Crystal & Symmetry & System & Method & Remark & ⁹¹Zr isotropic hyperfine coupling constant [MHz] \\
\hline
monoclinic ZrO$_{2}$ & P2$_{1}$/c & carbon-for-oxygen substitution next to an oxygen vacancy, charge -1, spin 1/2, on the O site with 4 Zr at a mean 2.21 Å and the O site with 3 Zr at a mean 2.09 Å, about C1 symmetry, nucleus: Zr with 6 O at 2.04 to 2.28 Å, with the most spin & HSE06 hybrid DFT & hardly checked against measurements for such a metal; much of the isotropic part may be the PAW potential's error; the isotropic part is numerically unsure by about 3 MHz; the orbital term is left out, and may be large; the isotropic part lacks core polarization & -99.9 \\